DFT results

We ran r2SCAN+rVV10 on K₃Ac₂NpTe₆ (C2/m) and found that its first-neighbor distance r(Np–Te) is 3.20 Å, its first-neighbor distance r(Ac–Te) is 3.31 Å and its first-neighbor distance r(K–Te) is 3.50 Å.
When C₁₆H₁₂F₁₆I₂N₂ (P1̄) is calculated with r2SCAN+rVV10, the 2p-projected electron count per C site in the occupied bands is 2.3, the normalized first moment of the occupied C 2p projected density of states about the VBM is -5.07 eV, the 1s-projected electron count per H site in the occupied bands is 0.7, the normalized first moment of the occupied H 1s projected density of states about the VBM is -3.98 eV, the 2p-projected electron count per N site in the occupied bands is 3.6 and the normalized first moment of the occupied N 2p projected density of states about the VBM is -2.29 eV.
We ran r2SCAN+rVV10 on Rb₂BeVS₄ (Fddd) and found that its magnetic moment at the V site is 0.94 μB.
We ran r2SCAN on CuC₂N₈·H₂O (C2/c) and found that its calculated energy band gap is 1.87 eV.